Relaxed structures from a DFT study of the ligand transfer F* + BBr3 → Br* + BFBr2, which hands Br to a top Ga atom (originally bonded to 5 F) on GaF3(01-12) at its fivefold site

They can include metastable forms and reference structures, such as a clean host or a free molecule. Learned potentials proposed many of the starting structures, and made any amorphous part.

A slab (BBr3F144Ga48), relaxed in r2SCAN+rVV10 with the first 56 atoms held:
196
Lattice="14.2072 0 0 0.9766 14.1736 0 0 0 27.5" pbc="T T F"
F 6.819 0.623 6
F 13.922 0.623 6
F 3.511 4.167 6.001
F 10.614 4.166 6
F 7.306 7.71 6
F 14.411 7.71 6
F 3.999 11.253 6
F 11.103 11.253 6
F 2.131 0.551 7.268
F 9.235 0.551 7.268
F 4.355 1.89 7.332
F 11.459 1.89 7.331
F 5.927 4.095 7.269
F 13.031 4.095 7.268
F 1.047 5.433 7.332
F 8.151 5.433 7.331
F 2.62 7.638 7.269
F 9.723 7.638 7.268
F 4.843 8.977 7.332
F 11.947 8.977 7.331
F 6.415 11.182 7.269
F 13.519 11.181 7.269
F 1.536 12.52 7.332
F 8.639 12.52 7.331
Ga 0.254 0.226 7.605
Ga 7.357 0.226 7.605
Ga 4.05 3.77 7.606
Ga 11.153 3.77 7.605
Ga 0.742 7.313 7.606
Ga 7.846 7.313 7.605
Ga 4.538 10.857 7.605
Ga 11.642 10.857 7.605
Ga 3.792 0.278 8.02
Ga 10.896 0.278 8.02
Ga 0.484 3.821 8.02
Ga 7.588 3.821 8.02
Ga 4.28 7.365 8.02
Ga 11.384 7.365 8.02
Ga 0.973 10.908 8.02
Ga 8.076 10.908 8.02
F 7.137 2.047 8.249
F 14.241 2.047 8.249
F 2.252 3.317 8.225
F 9.355 3.317 8.225
F 3.829 5.591 8.25
F 10.933 5.591 8.249
F 6.048 6.86 8.226
F 13.151 6.86 8.225
F 7.626 9.134 8.249
F 14.729 9.134 8.25
F 2.74 10.403 8.225
F 9.844 10.403 8.225
F 4.318 12.678 8.249
F 11.421 12.678 8.249
F 6.536 13.947 8.225
F 13.639 13.947 8.225
F 4.578 3.44 9.461
F 11.675 3.447 9.468
F 1.225 7.022 9.518
F 8.371 6.99 9.46
F 5.06 10.536 9.465
F 12.161 10.54 9.467
F 1.752 14.068 9.46
F 8.856 14.081 9.466
F 3.418 0.88 9.709
F 10.521 0.882 9.709
F 7.223 4.421 9.713
F 14.297 4.434 9.695
F 3.912 7.964 9.709
F 11.032 7.975 9.709
F 7.702 11.514 9.708
F 14.807 11.492 9.716
F 1.01 2.23 10.834
F 2.467 4.414 10.84
F 6.26 7.972 10.843
F 5.769 0.889 10.859
F 12.872 0.89 10.857
F 8.121 2.246 10.876
F 9.575 4.434 10.877
F 4.831 5.772 10.868
F 11.917 5.785 10.871
F 1.499 9.312 10.95
F 8.605 9.335 10.869
F 2.946 11.513 10.854
F 10.048 11.528 10.856
F 5.294 12.874 10.872
F 12.4 12.88 10.871
F 13.38 7.98 10.95
Ga 0.467 0.459 11.209
Ga 7.573 0.47 11.218
Ga 4.274 4.008 11.212
Ga 11.379 4.013 11.223
Ga 8.06 7.557 11.211
Ga 4.747 11.094 11.218
Ga 11.851 11.103 11.22
Ga 0.969 7.54 11.338
Ga 0.719 4.002 11.427
Ga 4.027 0.471 11.476
Ga 11.129 0.476 11.477
Ga 7.829 4.019 11.484
Ga 4.523 7.553 11.475
Ga 11.616 7.567 11.478
Ga 1.203 11.096 11.486
Ga 8.308 11.107 11.478
F 2.215 0.058 11.827
F 9.321 0.059 11.831
F 3.736 2.301 11.837
F 10.839 2.303 11.838
F 6.019 3.59 11.83
F 13.128 3.586 11.832
F 7.529 5.845 11.838
F 2.741 7.081 11.816
F 9.804 7.133 11.804
F 4.224 9.381 11.834
F 11.306 9.399 11.832
F 6.499 10.688 11.824
F 13.595 10.693 11.836
F 0.907 12.934 11.83
F 8.013 12.937 11.838
F 0.428 5.796 11.865
F 0.104 1.109 12.982
F 7.207 1.111 12.988
F 3.883 4.632 12.988
F 11.059 4.635 13.008
F 7.682 8.195 12.974
F 4.389 11.743 12.983
F 11.477 11.757 12.982
F 4.568 0.143 13.235
F 11.672 0.142 13.236
F 1.252 3.576 13.178
F 8.387 3.682 13.235
F 5.077 7.196 13.221
F 12.126 7.218 13.219
F 0.717 8.048 13.154
F 1.76 10.79 13.228
F 8.839 10.77 13.236
F 2.48 1.045 14.44
F 6.296 4.581 14.4
F 10.046 8.154 14.366
F 5.35 9.53 14.412
F 13.857 11.711 14.433
F 2.065 13.068 14.431
F 9.583 1.032 14.467
F 4.871 2.448 14.487
F 11.966 2.454 14.458
F 1.493 5.853 14.49
F 8.666 5.991 14.486
F 2.994 8.065 14.453
F 12.433 9.556 14.462
F 6.756 11.659 14.469
F 9.134 13.08 14.464
Ga 0.69 0.669 14.657
Ga 7.778 0.699 14.678
Ga 4.507 4.247 14.665
Ga 11.557 4.237 14.723
F 13.406 4.534 14.715
Ga 8.267 7.795 14.663
Ga 4.954 11.316 14.673
Ga 12.064 11.349 14.668
Ga 1.031 4.129 14.977
Ga 1.216 7.715 14.99
Ga 4.283 0.671 15.094
Ga 11.389 0.686 15.09
Ga 8.077 4.23 15.09
Ga 4.777 7.775 15.07
Ga 11.827 7.795 15.062
Ga 1.452 11.317 15.077
Ga 8.562 11.312 15.098
F 6.63 7.322 15.345
F 13.62 7.297 15.307
F 6.133 0.248 15.378
F 13.257 0.263 15.366
F 0.549 2.365 15.448
F 7.611 2.376 15.423
F 2.844 3.766 15.365
F 9.917 3.764 15.403
F 4.341 5.901 15.444
F 11.326 5.934 15.372
F 0.931 9.533 15.376
F 8.107 9.463 15.438
F 3.315 10.863 15.37
F 10.419 10.901 15.366
F 4.79 13.002 15.421
F 11.904 13.022 15.442
F 11.378 8.357 16.649
F 3.899 1.249 16.689
F 11.075 1.284 16.693
F 7.673 4.777 16.69
F 4.537 8.404 16.678
F 8.221 11.899 16.7
F 1.135 11.959 16.666
F 0.85 4.516 16.854
Br 1.769 7.215 17.326
B 0.673 5.442 17.98
Br 12.989 5.814 18.212
Br 1.678 4.798 19.506

A slab (BBr3F144Ga48), relaxed in r2SCAN+rVV10 with the first 56 atoms held:
196
Lattice="14.2072 0 0 0.9766 14.1736 0 0 0 27.5" pbc="T T F"
F 6.819 0.623 6
F 13.922 0.623 6
F 3.511 4.167 6.001
F 10.614 4.166 6
F 7.306 7.71 6
F 14.411 7.71 6
F 3.999 11.253 6
F 11.103 11.253 6
F 2.131 0.551 7.268
F 9.235 0.551 7.268
F 4.355 1.89 7.332
F 11.459 1.89 7.331
F 5.927 4.095 7.269
F 13.031 4.095 7.268
F 1.047 5.433 7.332
F 8.151 5.433 7.331
F 2.62 7.638 7.269
F 9.723 7.638 7.268
F 4.843 8.977 7.332
F 11.947 8.977 7.331
F 6.415 11.182 7.269
F 13.519 11.181 7.269
F 1.536 12.52 7.332
F 8.639 12.52 7.331
Ga 0.254 0.226 7.605
Ga 7.357 0.226 7.605
Ga 4.05 3.77 7.606
Ga 11.153 3.77 7.605
Ga 0.742 7.313 7.606
Ga 7.846 7.313 7.605
Ga 4.538 10.857 7.605
Ga 11.642 10.857 7.605
Ga 3.792 0.278 8.02
Ga 10.896 0.278 8.02
Ga 0.484 3.821 8.02
Ga 7.588 3.821 8.02
Ga 4.28 7.365 8.02
Ga 11.384 7.365 8.02
Ga 0.973 10.908 8.02
Ga 8.076 10.908 8.02
F 7.137 2.047 8.249
F 14.241 2.047 8.249
F 2.252 3.317 8.225
F 9.355 3.317 8.225
F 3.829 5.591 8.25
F 10.933 5.591 8.249
F 6.048 6.86 8.226
F 13.151 6.86 8.225
F 7.626 9.134 8.249
F 14.729 9.134 8.25
F 2.74 10.403 8.225
F 9.844 10.403 8.225
F 4.318 12.678 8.249
F 11.421 12.678 8.249
F 6.536 13.947 8.225
F 13.639 13.947 8.225
F 4.574 3.439 9.463
F 11.67 3.447 9.463
F 1.231 7.028 9.518
F 8.378 6.99 9.461
F 5.065 10.53 9.464
F 12.159 10.537 9.468
F 1.753 14.071 9.46
F 8.852 14.079 9.468
F 3.421 0.878 9.711
F 10.517 0.877 9.709
F 7.213 4.423 9.71
F 14.32 4.42 9.708
F 3.895 7.996 9.691
F 11.037 7.967 9.716
F 7.702 11.509 9.71
F 14.808 11.492 9.715
F 4.827 5.777 10.832
F 6.271 7.98 10.819
F 5.767 0.887 10.864
F 12.867 0.885 10.851
F 1.018 2.233 10.855
F 8.113 2.247 10.879
F 2.466 4.421 10.856
F 9.56 4.431 10.858
F 11.914 5.787 10.877
F 1.507 9.315 10.944
F 8.609 9.333 10.878
F 2.954 11.504 10.854
F 10.049 11.522 10.859
F 5.298 12.871 10.877
F 12.396 12.874 10.876
F 13.383 7.987 10.963
Ga 0.465 0.464 11.21
Ga 7.571 0.47 11.22
Ga 4.266 4.01 11.212
Ga 11.369 4.012 11.216
Ga 8.068 7.556 11.211
Ga 4.754 11.093 11.213
Ga 11.854 11.097 11.222
Ga 0.974 7.543 11.338
Ga 4.527 7.554 11.415
Ga 4.023 0.472 11.481
Ga 11.127 0.474 11.479
Ga 0.719 4.001 11.472
Ga 7.821 4.021 11.479
Ga 11.625 7.561 11.492
Ga 1.204 11.098 11.484
Ga 8.311 11.108 11.48
F 2.216 0.05 11.824
F 9.316 0.055 11.829
F 3.736 2.302 11.842
F 10.828 2.301 11.835
F 6.011 3.604 11.831
F 13.114 3.574 11.809
F 7.525 5.852 11.834
F 2.758 7.095 11.818
F 9.807 7.139 11.823
F 4.252 9.372 11.848
F 11.309 9.392 11.841
F 6.503 10.682 11.826
F 13.598 10.688 11.835
F 0.908 12.932 11.822
F 8.013 12.934 11.843
F 0.422 5.811 11.856
F 0.095 1.102 12.974
F 7.202 1.107 12.991
F 10.982 4.637 12.981
F 3.909 4.664 12.987
F 7.68 8.19 12.988
F 4.393 11.723 12.986
F 11.47 11.738 12.987
F 5.142 7.175 13.149
F 4.562 0.126 13.237
F 11.659 0.137 13.237
F 1.279 3.62 13.213
F 8.337 3.691 13.244
F 12.136 7.209 13.242
F 0.746 8.082 13.151
F 1.766 10.803 13.224
F 8.837 10.762 13.241
F 2.482 1.032 14.446
F 13.364 4.561 14.357
F 1.558 5.92 14.417
F 3.07 8.144 14.443
F 10.07 8.121 14.421
F 6.749 11.641 14.449
F 13.85 11.699 14.421
F 2.055 13.082 14.437
F 9.573 1.027 14.457
F 4.845 2.446 14.457
F 11.953 2.44 14.49
F 6.253 4.576 14.486
F 8.623 5.998 14.49
F 5.356 9.517 14.541
F 12.436 9.54 14.486
F 9.128 13.073 14.48
Ga 0.675 0.692 14.663
Ga 7.775 0.7 14.68
Ga 4.454 4.237 14.679
Ga 11.576 4.242 14.67
Ga 8.285 7.796 14.671
Ga 12.06 11.333 14.673
Ga 4.95 11.35 14.682
Ga 4.811 7.728 14.927
Ga 0.949 4.219 15.044
Ga 1.259 7.715 14.977
Ga 4.274 0.689 15.093
Ga 11.381 0.675 15.1
Ga 8.072 4.217 15.109
Ga 11.874 7.764 15.095
Ga 1.44 11.335 15.073
Ga 8.563 11.312 15.097
F 6.128 0.249 15.369
F 13.236 0.24 15.358
F 0.522 2.361 15.408
F 7.608 2.374 15.442
F 2.828 3.824 15.408
F 9.921 3.786 15.36
F 11.401 5.902 15.435
F 4.336 5.964 15.419
F 13.676 7.3 15.356
F 6.602 7.364 15.382
F 0.965 9.534 15.363
F 8.107 9.452 15.445
F 3.317 10.874 15.355
F 10.408 10.884 15.373
F 4.798 13.015 15.45
F 11.89 13.002 15.438
F 0.455 4.691 16.648
F 11.014 1.23 16.707
F 3.933 1.271 16.697
F 7.713 4.799 16.708
F 11.443 8.32 16.688
F 4.506 8.389 16.705
F 8.168 11.861 16.699
F 1.116 11.968 16.663
Br 1.913 7.208 17.294
B 3.712 8.238 17.944
Br 3.266 10.006 18.598
Br 4.607 6.987 19.127

A slab (BBr3F144Ga48), relaxed in r2SCAN+rVV10 with the first 56 atoms held:
196
Lattice="14.2072 0 0 0.9766 14.1736 0 0 0 27.5" pbc="T T F"
F 6.819 0.623 6
F 13.922 0.623 6
F 3.511 4.167 6.001
F 10.614 4.166 6
F 7.306 7.71 6
F 14.411 7.71 6
F 3.999 11.253 6
F 11.103 11.253 6
F 2.131 0.551 7.268
F 9.235 0.551 7.268
F 4.355 1.89 7.332
F 11.459 1.89 7.331
F 5.927 4.095 7.269
F 13.031 4.095 7.268
F 1.047 5.433 7.332
F 8.151 5.433 7.331
F 2.62 7.638 7.269
F 9.723 7.638 7.268
F 4.843 8.977 7.332
F 11.947 8.977 7.331
F 6.415 11.182 7.269
F 13.519 11.181 7.269
F 1.536 12.52 7.332
F 8.639 12.52 7.331
Ga 0.254 0.226 7.605
Ga 7.357 0.226 7.605
Ga 4.05 3.77 7.606
Ga 11.153 3.77 7.605
Ga 0.742 7.313 7.606
Ga 7.846 7.313 7.605
Ga 4.538 10.857 7.605
Ga 11.642 10.857 7.605
Ga 3.792 0.278 8.02
Ga 10.896 0.278 8.02
Ga 0.484 3.821 8.02
Ga 7.588 3.821 8.02
Ga 4.28 7.365 8.02
Ga 11.384 7.365 8.02
Ga 0.973 10.908 8.02
Ga 8.076 10.908 8.02
F 7.137 2.047 8.249
F 14.241 2.047 8.249
F 2.252 3.317 8.225
F 9.355 3.317 8.225
F 3.829 5.591 8.25
F 10.933 5.591 8.249
F 6.048 6.86 8.226
F 13.151 6.86 8.225
F 7.626 9.134 8.249
F 14.729 9.134 8.25
F 2.74 10.403 8.225
F 9.844 10.403 8.225
F 4.318 12.678 8.249
F 11.421 12.678 8.249
F 6.536 13.947 8.225
F 13.639 13.947 8.225
F 11.672 3.431 9.458
F 4.573 3.453 9.469
F 1.242 7.011 9.497
F 8.358 6.99 9.466
F 5.075 10.532 9.458
F 12.129 10.558 9.51
F 1.755 14.084 9.46
F 8.852 14.079 9.468
F 3.423 0.885 9.709
F 10.519 0.856 9.717
F 7.214 4.423 9.71
F 14.32 4.423 9.71
F 3.931 7.961 9.717
F 10.982 8.001 9.681
F 7.73 11.513 9.715
F 14.795 11.516 9.698
F 11.896 5.768 10.816
F 2.964 11.527 10.809
F 5.769 0.893 10.864
F 12.863 0.887 10.852
F 1.016 2.249 10.864
F 8.116 2.243 10.874
F 2.468 4.434 10.863
F 9.563 4.425 10.861
F 4.838 5.786 10.89
F 6.266 7.988 10.901
F 13.368 7.961 10.914
F 1.518 9.316 10.883
F 8.604 9.327 10.881
F 10.071 11.52 10.949
F 5.304 12.88 10.867
F 12.394 12.851 10.945
Ga 0.463 0.474 11.211
Ga 7.57 0.466 11.222
Ga 4.269 4.016 11.222
Ga 11.368 3.994 11.207
Ga 8.059 7.552 11.222
Ga 4.754 11.101 11.206
Ga 0.978 7.552 11.291
Ga 11.871 11.076 11.32
Ga 11.601 7.546 11.392
Ga 1.219 11.106 11.442
Ga 4.025 0.476 11.479
Ga 11.127 0.46 11.489
Ga 0.723 4.016 11.48
Ga 7.818 4.015 11.475
Ga 4.52 7.56 11.498
Ga 8.312 11.105 11.49
F 2.215 0.063 11.822
F 9.313 0.057 11.841
F 3.735 2.306 11.841
F 10.83 2.293 11.835
F 6.016 3.593 11.836
F 13.115 3.593 11.819
F 7.521 5.843 11.843
F 2.739 7.098 11.828
F 9.799 7.12 11.796
F 4.223 9.393 11.841
F 13.639 10.634 11.816
F 6.503 10.679 11.817
F 0.903 12.938 11.802
F 8.006 12.935 11.846
F 0.417 5.828 11.854
F 11.313 9.341 11.855
F 0.094 1.137 12.968
F 7.204 1.112 12.993
F 3.908 4.648 12.998
F 11.001 4.62 12.985
F 7.782 8.182 13.027
F 4.411 11.741 12.973
F 11.98 7.088 13.15
F 0.714 8.11 13.078
F 11.587 11.579 13.141
F 4.563 0.14 13.237
F 11.663 0.121 13.239
F 1.27 3.685 13.239
F 8.359 3.673 13.234
F 8.834 10.749 13.243
F 1.834 10.824 13.154
F 5.058 7.241 13.265
F 2.082 13.126 14.31
F 11.975 2.391 14.442
F 13.371 4.53 14.437
F 8.664 5.989 14.433
F 6.763 11.671 14.437
F 13.883 11.722 14.369
F 9.578 1.03 14.477
F 2.489 1.065 14.458
F 4.866 2.445 14.485
F 6.277 4.571 14.486
F 2.977 8.15 14.532
F 12.358 9.361 14.502
F 5.371 9.522 14.53
F 9.133 13.073 14.482
F 1.615 5.973 14.564
Ga 0.683 0.716 14.652
Ga 7.78 0.698 14.679
Ga 4.466 4.237 14.69
Ga 11.587 4.169 14.659
Ga 8.228 7.755 14.742
Ga 4.968 11.327 14.668
Ga 11.891 7.608 14.942
Ga 1.193 7.788 14.91
Ga 12.16 11.232 14.925
F 13.644 7.112 15.041
F 10.083 8.046 14.979
Ga 1.482 11.405 14.975
Ga 11.391 0.638 15.095
Ga 4.278 0.68 15.096
Ga 0.986 4.23 15.098
Ga 8.083 4.213 15.081
Ga 4.751 7.768 15.134
Ga 8.561 11.313 15.086
F 0.869 9.621 15.162
F 3.316 10.867 15.317
F 13.262 0.221 15.354
F 6.136 0.25 15.376
F 0.514 2.375 15.427
F 7.615 2.379 15.443
F 2.834 3.77 15.403
F 9.94 3.76 15.353
F 6.603 7.286 15.424
F 8.057 9.451 15.422
F 10.376 10.827 15.368
F 4.797 13.003 15.427
F 11.874 13.011 15.45
F 4.313 5.905 15.457
F 11.408 5.855 15.473
F 1.306 12.079 16.579
F 3.93 1.234 16.709
F 11.075 1.265 16.692
F 0.55 4.732 16.71
F 7.816 4.833 16.687
F 8.182 11.838 16.704
F 4.427 8.29 16.766
F 12.151 7.996 16.892
Br 12.908 10.695 17.31
Br 0.833 7.913 17.472
B 13.087 8.66 17.746
Br 12.664 8.398 19.614

A slab (BrF143Ga48), relaxed in r2SCAN+rVV10 with the first 56 atoms held:
192
Lattice="14.2072 0 0 0.9766 14.1736 0 0 0 27.5" pbc="T T F"
F 6.819 0.623 6
F 13.922 0.623 6
F 3.511 4.167 6.001
F 10.614 4.166 6
F 7.306 7.71 6
F 14.411 7.71 6
F 3.999 11.253 6
F 11.103 11.253 6
F 2.131 0.551 7.268
F 9.235 0.551 7.268
F 4.355 1.89 7.332
F 11.459 1.89 7.331
F 5.927 4.095 7.269
F 13.031 4.095 7.268
F 1.047 5.433 7.332
F 8.151 5.433 7.331
F 2.62 7.638 7.269
F 9.723 7.638 7.268
F 4.843 8.977 7.332
F 11.947 8.977 7.331
F 6.415 11.182 7.269
F 13.519 11.181 7.269
F 1.536 12.52 7.332
F 8.639 12.52 7.331
Ga 0.254 0.226 7.605
Ga 7.357 0.226 7.605
Ga 4.05 3.77 7.606
Ga 11.153 3.77 7.605
Ga 0.742 7.313 7.606
Ga 7.846 7.313 7.605
Ga 4.538 10.857 7.605
Ga 11.642 10.857 7.605
Ga 3.792 0.278 8.02
Ga 10.896 0.278 8.02
Ga 0.484 3.821 8.02
Ga 7.588 3.821 8.02
Ga 4.28 7.365 8.02
Ga 11.384 7.365 8.02
Ga 0.973 10.908 8.02
Ga 8.076 10.908 8.02
F 7.137 2.047 8.249
F 14.241 2.047 8.249
F 2.252 3.317 8.225
F 9.355 3.317 8.225
F 3.829 5.591 8.25
F 10.933 5.591 8.249
F 6.048 6.86 8.226
F 13.151 6.86 8.225
F 7.626 9.134 8.249
F 14.729 9.134 8.25
F 2.74 10.403 8.225
F 9.844 10.403 8.225
F 4.318 12.678 8.249
F 11.421 12.678 8.249
F 6.536 13.947 8.225
F 13.639 13.947 8.225
F 4.577 3.437 9.46
F 11.675 3.443 9.464
F 1.243 7.019 9.488
F 8.366 6.989 9.462
F 5.058 10.535 9.469
F 12.163 10.543 9.469
F 1.746 14.076 9.473
F 8.859 14.077 9.465
F 3.421 0.874 9.713
F 10.53 0.879 9.713
F 7.222 4.421 9.711
F 14.305 4.402 9.704
F 3.918 7.966 9.711
F 11.009 7.985 9.7
F 7.705 11.51 9.711
F 14.815 11.498 9.719
F 5.773 0.88 10.859
F 12.88 0.892 10.88
F 1.013 2.229 10.868
F 8.126 2.241 10.872
F 2.464 4.416 10.863
F 9.573 4.435 10.865
F 4.827 5.775 10.865
F 11.903 5.793 10.85
F 6.255 7.968 10.853
F 13.362 8.002 10.897
F 1.505 9.328 10.918
F 8.603 9.332 10.875
F 2.95 11.513 10.875
F 10.052 11.527 10.863
F 5.299 12.866 10.881
F 12.407 12.881 10.879
Ga 0.474 0.46 11.233
Ga 7.579 0.466 11.217
Ga 4.274 4.004 11.206
Ga 11.377 4.017 11.213
Ga 8.055 7.553 11.213
Ga 4.752 11.087 11.225
Ga 11.857 11.106 11.223
Ga 0.955 7.554 11.281
Ga 4.031 0.465 11.479
Ga 11.135 0.48 11.485
Ga 0.717 4.005 11.464
Ga 7.832 4.014 11.48
Ga 4.517 7.547 11.483
Ga 11.611 7.573 11.458
Ga 1.206 11.098 11.499
Ga 8.312 11.103 11.481
F 2.224 0.048 11.836
F 9.327 0.056 11.832
F 3.745 2.295 11.84
F 10.834 2.308 11.838
F 6.025 3.582 11.819
F 13.113 3.594 11.838
F 7.53 5.839 11.842
F 14.577 5.823 11.772
F 2.722 7.103 11.804
F 9.8 7.139 11.805
F 4.228 9.377 11.849
F 11.307 9.403 11.832
F 6.504 10.681 11.829
F 13.6 10.694 11.844
F 8.02 12.932 11.842
F 0.916 12.93 11.852
F 0.117 1.09 13.02
F 7.21 1.105 12.986
F 3.919 4.633 12.974
F 11.05 4.66 12.993
F 7.671 8.189 12.981
F 4.389 11.722 12.999
F 11.486 11.76 12.991
F 0.671 8.135 13.067
F 4.574 0.121 13.236
F 11.685 0.144 13.245
F 1.202 3.578 13.213
F 8.411 3.672 13.225
F 5.065 7.204 13.238
F 12.112 7.217 13.203
F 8.849 10.763 13.24
F 1.752 10.793 13.261
F 1.506 5.889 14.05
F 2.495 1.031 14.446
F 9.587 1.024 14.444
F 11.969 2.465 14.435
F 6.335 4.573 14.371
F 10.037 8.157 14.373
F 6.755 11.636 14.45
F 4.937 2.413 14.464
F 8.677 5.993 14.486
F 2.982 7.984 14.502
F 5.33 9.505 14.507
F 12.408 9.556 14.455
F 13.865 11.652 14.476
F 9.143 13.07 14.473
Ga 4.555 4.207 14.634
F 2.008 13.093 14.599
Ga 0.7 0.741 14.719
Ga 7.785 0.693 14.673
Ga 11.577 4.25 14.691
F 13.414 4.549 14.729
Ga 8.255 7.787 14.666
Ga 4.954 11.308 14.689
Ga 12.059 11.354 14.681
Ga 1.189 7.601 14.822
Ga 1.093 4.295 15.032
Ga 11.807 7.801 15.043
Ga 4.298 0.661 15.089
Ga 11.391 0.708 15.089
Ga 8.102 4.219 15.08
Ga 4.772 7.726 15.116
Ga 1.446 11.244 15.126
Ga 8.557 11.306 15.097
F 2.892 3.709 15.276
F 13.612 7.324 15.252
F 6.148 0.23 15.381
F 13.257 0.356 15.428
F 7.632 2.369 15.423
F 9.941 3.775 15.387
F 4.376 5.844 15.444
F 11.361 5.931 15.401
F 6.631 7.311 15.377
F 1.033 9.371 15.429
F 8.107 9.454 15.443
F 3.316 10.864 15.396
F 10.417 10.911 15.389
F 4.811 12.992 15.438
F 11.931 13.033 15.446
F 0.615 2.466 15.504
F 3.925 1.257 16.682
F 11.03 1.313 16.681
F 7.689 4.765 16.679
F 4.439 8.261 16.738
F 11.419 8.325 16.659
F 1.064 11.757 16.743
F 8.186 11.876 16.698
Br 1.303 5.81 16.9

A slab (BBr3F144Ga48), relaxed in r2SCAN+rVV10 with the first 56 atoms held:
196
Lattice="14.2072 0 0 0.9766 14.1736 0 0 0 27.5" pbc="T T F"
F 6.819 0.623 6
F 13.922 0.623 6
F 3.511 4.167 6.001
F 10.614 4.166 6
F 7.306 7.71 6
F 14.411 7.71 6
F 3.999 11.253 6
F 11.103 11.253 6
F 2.131 0.551 7.268
F 9.235 0.551 7.268
F 4.355 1.89 7.332
F 11.459 1.89 7.331
F 5.927 4.095 7.269
F 13.031 4.095 7.268
F 1.047 5.433 7.332
F 8.151 5.433 7.331
F 2.62 7.638 7.269
F 9.723 7.638 7.268
F 4.843 8.977 7.332
F 11.947 8.977 7.331
F 6.415 11.182 7.269
F 13.519 11.181 7.269
F 1.536 12.52 7.332
F 8.639 12.52 7.331
Ga 0.254 0.226 7.605
Ga 7.357 0.226 7.605
Ga 4.05 3.77 7.606
Ga 11.153 3.77 7.605
Ga 0.742 7.313 7.606
Ga 7.846 7.313 7.605
Ga 4.538 10.857 7.605
Ga 11.642 10.857 7.605
Ga 3.792 0.278 8.02
Ga 10.896 0.278 8.02
Ga 0.484 3.821 8.02
Ga 7.588 3.821 8.02
Ga 4.28 7.365 8.02
Ga 11.384 7.365 8.02
Ga 0.973 10.908 8.02
Ga 8.076 10.908 8.02
F 7.137 2.047 8.249
F 14.241 2.047 8.249
F 2.252 3.317 8.225
F 9.355 3.317 8.225
F 3.829 5.591 8.25
F 10.933 5.591 8.249
F 6.048 6.86 8.226
F 13.151 6.86 8.225
F 7.626 9.134 8.249
F 14.729 9.134 8.25
F 2.74 10.403 8.225
F 9.844 10.403 8.225
F 4.318 12.678 8.249
F 11.421 12.678 8.249
F 6.536 13.947 8.225
F 13.639 13.947 8.225
F 11.678 3.448 9.461
F 4.532 3.477 9.518
F 1.262 6.996 9.465
F 8.367 6.991 9.464
F 5.061 10.524 9.46
F 12.165 10.537 9.466
F 1.755 14.077 9.468
F 8.863 14.069 9.461
F 3.399 0.888 9.698
F 10.53 0.878 9.712
F 7.222 4.419 9.71
F 14.348 4.423 9.716
F 3.906 7.951 9.715
F 11.005 7.973 9.706
F 7.701 11.51 9.709
F 14.804 11.514 9.708
F 5.776 0.868 10.842
F 9.568 4.43 10.846
F 5.295 12.859 10.837
F 12.884 0.892 10.874
F 1.021 2.244 10.88
F 8.142 2.228 10.868
F 4.807 5.769 10.944
F 11.91 5.793 10.867
F 6.252 7.969 10.851
F 13.353 7.987 10.852
F 1.5 9.337 10.866
F 8.6 9.33 10.872
F 2.95 11.52 10.857
F 10.053 11.521 10.856
F 12.406 12.878 10.873
F 2.481 4.435 10.966
Ga 0.481 0.471 11.22
Ga 7.584 0.464 11.21
Ga 11.369 4.015 11.213
Ga 8.052 7.549 11.217
Ga 0.949 7.56 11.216
Ga 4.751 11.088 11.208
Ga 11.858 11.103 11.216
Ga 4.28 3.995 11.335
Ga 4.028 0.457 11.431
Ga 11.137 0.477 11.482
Ga 0.717 4.023 11.498
Ga 7.833 4.008 11.476
Ga 4.509 7.551 11.484
Ga 11.613 7.566 11.472
Ga 1.205 11.106 11.475
Ga 8.312 11.1 11.475
F 2.229 0.043 11.836
F 9.328 0.046 11.831
F 10.836 2.302 11.838
F 6.052 3.534 11.815
F 13.109 3.591 11.808
F 7.532 5.836 11.837
F 14.609 5.86 11.832
F 2.694 7.149 11.833
F 9.804 7.145 11.822
F 4.214 9.39 11.83
F 11.319 9.397 11.834
F 6.5 10.687 11.826
F 13.605 10.692 11.833
F 0.917 12.935 11.837
F 8.022 12.93 11.837
F 3.74 2.251 11.869
F 0.158 1.095 13.004
F 7.193 1.088 12.986
F 10.992 4.65 12.979
F 0.577 8.22 12.976
F 7.689 8.195 12.983
F 4.389 11.737 12.981
F 11.49 11.748 12.985
F 4.04 4.509 13.148
F 4.559 0.031 13.184
F 11.695 0.139 13.233
F 1.197 3.685 13.248
F 8.387 3.654 13.225
F 5.069 7.247 13.225
F 12.139 7.229 13.229
F 1.745 10.768 13.234
F 8.856 10.767 13.233
F 9.609 1.04 14.405
F 13.357 4.613 14.388
F 8.653 5.985 14.438
F 2.955 8.168 14.416
F 5.379 9.521 14.432
F 6.77 11.672 14.43
F 2.048 13.076 14.442
F 4.81 2.303 14.501
F 11.982 2.45 14.484
F 6.307 4.524 14.456
F 1.519 6.013 14.467
F 10.052 8.122 14.456
F 12.432 9.544 14.455
F 13.868 11.661 14.477
F 9.166 13.073 14.476
Ga 0.663 0.683 14.709
Ga 7.821 0.697 14.659
F 2.516 0.97 14.739
Ga 11.574 4.252 14.669
Ga 1.163 7.811 14.661
Ga 8.251 7.774 14.673
Ga 4.98 11.295 14.654
Ga 12.06 11.336 14.675
Ga 4.35 0.577 14.989
Ga 4.53 4.173 14.982
Ga 11.392 0.69 15.088
Ga 8.085 4.223 15.077
Ga 0.92 4.258 15.133
Ga 4.752 7.774 15.073
Ga 11.854 7.779 15.086
Ga 1.471 11.314 15.087
Ga 8.57 11.3 15.087
F 2.724 3.744 15.26
F 13.711 7.383 15.34
F 6.164 0.207 15.361
F 13.229 0.21 15.39
F 7.645 2.349 15.441
F 0.454 2.361 15.4
F 9.94 3.773 15.351
F 11.402 5.928 15.429
F 4.231 5.991 15.367
F 6.616 7.321 15.377
F 1.009 9.48 15.447
F 8.094 9.46 15.423
F 3.338 10.887 15.358
F 10.418 10.88 15.378
F 11.895 13.011 15.424
F 4.845 12.983 15.455
F 10.998 1.243 16.69
F 7.831 4.82 16.694
F 4.418 8.415 16.66
F 11.516 8.356 16.692
F 1.175 11.92 16.692
F 8.186 11.882 16.682
F 4.21 0.946 16.878
Br 5.008 3.68 17.331
Br 0.402 4.912 17.262
F 2.472 2.259 17.543
B 3.735 1.97 17.827
Br 4.203 1.467 19.638
